First-principles data

| compound | system | method | mean bond length from Te to the ligand's O [Å] | mean bond length from Te to oxo [Å] | mean bond length from Te to hydroxide [Å] | number of hydrogen bonds donated to the outer waters | number of hydrogen bonds accepted from the outer waters |
|---|---|---|---|---|---|---|---|
| TeO(HO2)3(OH)2⁻ (aq) | octahedral, singlet, ligand bound by 3 O, protonated at O ×3; ligand, in any protonation state: peroxide | B3LYP-D4/C-PCM with 12 explicit outer waters | 2.078 | 1.879 | 1.971 | 4 | 7 |